First-principles data

CuSc$_{2}$Tc [P4/mmm] by r2SCAN meta-GGA → r2SCAN resistivity of a square wire of width 8 nm at 300 K, including any spin-orbit correction 16.3 μΩ·cm, electron mean free time in the Drude model at 300 K 12.1 fs, phonon-limited resistivity at 77 K from the Ziman formula (r2SCAN, including any spin-orbit correction) 2.79 μΩ·cm, r2SCAN plasma frequency 4.79 eV, d ln ρ$_{e}$-ph/dT at T = 300 K (r2SCAN, SOC-corrected where applicable) 0.362 % per K, maximum-to-minimum directional resistivity ratio from r2SCAN with any spin-orbit coupling correction 2.43